First-principles data

Formula & Symmetry & Functional & ΔEf [eV/atom] \\
\hline
Ni3Cu4 & R3m & DFT (PBEsol) & 0.0 \\
monoclinic VNi5 & C2/m & DFT (PBEsol) & -0.2 \\